Calculated properties

Formula & Symmetry & Case & Functional & Remark & Result \\
\hline
acid dissociation C$_{6}$H$_{8}$N$_{3}$O$_{2}$⁻ ⇌ C$_{6}$H$_{7}$N$_{3}$O$_{2}$²⁻ + H⁺ in aqueous solution & - & ligand, in any protonation state: L-histidinate & ωB97M-V/SMD//B3LYP-D4 with no outer waters and a literature proton hydration energy & this method missed its lab check; the method's mean absolute error on like measurements is 3.0 log units & dissociation constant (pKa, 25 °C) 16.8; standard Gibbs free energy change for the reaction at 25 °C 95.8 kJ/mol \\
amorphous In2O3 & - & In atom (neighbours O at 2.01, 2.07, 2.09, 2.13 and 2.61 Å; nearest metal In at 3.33 Å; 2.3 Å from the defect) at an O vacancy (charge +1; the missing O was bonded to 4 In; nearest metals In at 1.9 Å, In at 2.2 Å, In at 2.3 Å, In at 2.6 Å and In at 3.6 Å) & LAK on r2SCAN geometries & not checked against measurements; a learned potential made the glass; it may ionize in a larger cell; the isotropic part lacks core polarization; this form is never the stable one in HSE06 & isotropic ¹¹⁵In HFCC 90.0 MHz; A$_{min}$(¹¹⁵In) (hyperfine principal value of smallest magnitude) 82.0 MHz; ¹¹⁵In A-tensor principal value (middle by absolute value) 84.0 MHz; principal ¹¹⁵In hyperfine coupling constant of greatest magnitude 103 MHz \\
a-InGaZnO (In:Ga:Zn = 1:3:2) & - & O atom (bonded to 1 In, 2 Ga and 1 Zn at 1.89 to 2.39 Å), defect-free, quenched sample 4 & LAK on r2SCAN geometries & such values missed their lab check; a learned potential made the glass & ¹⁷O quadrupole coupling C_Q (eQV_zz/h) -1.72 MHz \\
hcp Re & - & - & TASK & not checked against measurements; the lattice has imaginary phonons at 295 K in one or more functionals & product of bulk resistivity and electron mean free path for current along a, with constant mean free path 7.23 ×10⁻¹⁶ Ω m²; resistivity–mean free path product for transport along c, constant-λ approximation 4.53 ×10⁻¹⁶ Ω m²; product of bulk resistivity and electron mean free path, averaged over current directions, with constant mean free path 6.03 ×10⁻¹⁶ Ω m² \\
bare monoclinic HfO2(-111) & - & one impact of a neutral 5 eV O atom, incident along the normal, on a line that passes 0.80 Å from O 1.2 Å below the top and 1.59 Å from Hf 1.2 Å below the top, slab at 0 K, at the moment of the greatest force on the projectile & PBEsol on r2SCAN geometries & not checked against measurements; one trajectory, not a mean & potential energy relative to the slab at rest and the projectile at infinity 1.75 eV \\
ZnInGaO$_{4}$ & R3m & As-for-Zn substitution ($\mathrm{As_{Zn}}$), ordered model, charge +3 & HSE06 & its small supercell probably lowers the symmetry & radial distance R of the 3 nearest O atoms from As 1.71 Å; radial force constant k$_{r}$ between As and each of its 3 nearest O neighbours 24.9 eV/Å²; As–O distance (4th nearest O atom) 1.73 Å; As–O stretching force constant for the 4th nearest O atom 20.9 eV/Å²; As–O distance (5th nearest O atom) 2.57 Å; As–O stretching force constant for the 5th nearest O atom -3.1 eV/Å² \\
dried amorphous SiO2, with strained, exposed Si and 1.4 free OH per nm² & - & Si2H6 adsorbed, 1.45 nm² cell & r2SCAN+rVV10 & a lower, reacted state exists; one patch of a glass that a learned potential made; the slab has a lower form & dipole moment change per cell upon adsorption (positive end outward = positive) 0.07 e Å; zero-point vibrational energy correction to E$_{ads}$ 0.04 eV; harmonic adsorption entropy at 250 °C and 1 bar -141 J/(mol K) \\
anatase (TiO$_{2}$) & - & N-Mg pair ($\mathrm{N_{O}}$–$\mathrm{Mg_{Ti}}$), in its lowest form at each charge & DD-r2SCAN & the pair may not be bound; not checked against measurements & relaxation volume in charge state -3 with the Fermi level at the valence band maximum 6.4 Å3; charge-state -3 relaxation volume, Fermi level pinned to the conduction band edge 7.2 Å3; dE_f/dε_∥ ((001) biaxial strain, tension positive, charge state -3, E$_{F}$ = E$_{VBM}$) -281 meV/%; strain sensitivity of the defect formation energy under [100] uniaxial tensile stress, signed minimum over orientations (q = -3, Fermi level at VBM) -132 meV/%; formation energy change per unit tensile strain under [100] uniaxial stress, highest value over orientations, q = -3, E$_{F}$ at the valence band maximum -93 meV/% \\
an O vacancy with added 2 F near the interface of amorphous SiO2 on amorphous InGaZnO4 & - & 5.6 Å into the amorphous SiO2 from interface 1 & HSE06 & one site in one model & total spin magnetic moment (q = +1) 1 μ_B; highest Hirshfeld atomic spin density, on O, q = +1 0.83 μ_B \\
freestanding (211)-oriented antipolar Pbca ZrO$_{2}$ thin film with a thickness of 5 cation layers & - & indexed on a 10.1 × 5.3 × 5.1 Å cell, at +3% biaxial strain, bare & r2SCAN+rVV10 & not checked against measurements & out-of-plane distance between metal-ion layers 1 and 2, numbered from each free surface and averaged over the two 2.878 Å; out-of-plane distance between metal-ion layers 2 and 3, numbered from each free surface and averaged over the two 2.833 Å \\
CNH adsorbed on Si-terminated tetragonal WSi2(112) & - & - & rev-vdW-DF2 & this method missed its lab check; the surface itself rearranges & formation energy relative to CH$_{4}$(g), NH$_{3}$(g) and H$_{2}$(g) 1.90 eV \\
gaseous Y(OH) & - & name: hydroxoyttrium & ωB97M-V//ωB97X-D3(BJ) & - & lowest-energy spin multiplicity 1 \\